We ran ωB97M-V//r²SCAN+rVV10 on the reaction O-H* + Mn(iPr-amd)2 → O-Mn(iPr-amd)* + HiPr-amd (Mn(iPr-amd)2 = bis(N,N'-diisopropylacetamidinato)manganese) at a full inhibitor layer of (dimethylamino)trimethylsilane (bound by SiMe3(NMe2) + H* → SiC3H9* + C2H7N; 0.7 per nm²) on methyl-terminated amorphous SiO2 with residual OH (2.8 Si-CH3 and 1.4 OH per nm²), a model of SiOCH (supercell area of 1.45 nm²) (remark: not checked against measurements; from a constrained structure, not a true saddle; one patch of a glass that a learned potential made; the slab may have a lower form) and found that its ΔETS (vs. separated reactants) is -0.88 eV and its activation barrier relative to the adsorbed state is 0.25 eV.
We ran transition-state theory on rev-vdW-DF2//r²SCAN+rVV10 on the reaction O-H* + HfCl4 → O-HfCl3* + HCl at a full inhibitor layer of aniline (bound by aniline + OH* → C6H6N* + H2O; 4.2 per nm²), less one molecule per cell, on a-HfO2 with a surface OH coverage of 6.7 per nm² (supercell area 1.19 nm², p_gas = 10 Pa) (remark: not checked against measurements; from a constrained structure, not a true saddle; one patch of a glass that a learned potential made; the top may be a constrained point on the way into the layer; with estimated vibrations) and found that its log₁₀ of the net reaction rate per surface site (s⁻¹) at 150 °C, side reactions ignored is 1.5, its log₁₀ of the net reaction rate per surface site (s⁻¹) at 250 °C, side reactions ignored is 1.0 and its log₁₀ of the net reaction rate per surface site (s⁻¹) at 350 °C, side reactions ignored is 0.7.
We ran optB88-vdW//r²SCAN+rVV10 on the reaction [C5H7N2]* + Ru(tmm)(CO)3 → [C5H7N2]Ru(tmm)(CO)2* + CO (Ru(tmm)(CO)3 = tricarbonyl(trimethylenemethane)ruthenium) at a full inhibitor layer of 1,3-dimethylimidazol-2-ylidene (bound by IMe → C5H7N2* + ½ H2; 3.4 per nm²) on pristine TiN(100) (supercell area of 1.78 nm²) (remark: not checked against measurements; from a constrained structure, not a true saddle) and found that its ΔETS (vs. separated reactants) is 3.24 eV.
When H2O adsorbed on a full inhibitor layer of methanethiol (bound by MeSH → CH3S* + ½ H2; 6.3 per nm²) on bare Ru(0001) (1.57 nm² cell, gas at 10 Pa) is calculated with transition-state theory on optB88-vdW//r²SCAN+rVV10 (remark: r2SCAN+rVV10 missed its lab check on layers' densities and losses), the log10 θeq of the intact molecule at 250 °C, neglecting reactions is -7.1.
When the reaction MoO2Cl2 → MoO2Cl* + Cl* at a full inhibitor layer of (dimethylamino)trimethylsilane (bound by SiMe3(NMe2) → SiC3H9* + C2H6N*; 1.2 per nm²) on W(110) with a (2×1) array of threefold-coordinated O adatoms at a coverage of 0.5 ML (supercell area of 1.70 nm²) is calculated with r²SCAN+rVV10 (remark: an unconfirmed saddle), the r‡(Mo–Cl) for the reacting atoms is 2.66 Å, the r‡(Mo–W) for the reacting atoms is 2.87 Å and the r‡(Cl–W) for the reacting atoms is 2.72 Å.
When the reaction [C4H10Si]H* + Ru(EtCp)2 → [C4H10Si]Ru(EtCp)* + EtCpH (Ru(EtCp)2 = bis(ethylcyclopentadienyl)ruthenium) at a full inhibitor layer of butylsilane (bound by SiH3(nBu) → SiC4H11* + ½ H2; 6.1 per nm²), less one molecule per cell, on bare Cu(111) slab (supercell area 1.48 nm², p_gas = 10 Pa) is calculated with transition-state theory on r²SCAN+rVV10 (remark: not checked against measurements; from a constrained structure, not a true saddle; its electronic state is in doubt; the final products' energy is unknown; with estimated vibrations), the log₁₀ of the net reaction rate per surface site (s⁻¹) at 150 °C, side reactions ignored is -62.9, the log₁₀ of the net reaction rate per surface site (s⁻¹) at 250 °C, side reactions ignored is -51.0 and the log₁₀ of the net reaction rate per surface site (s⁻¹) at 350 °C, side reactions ignored is -42.9.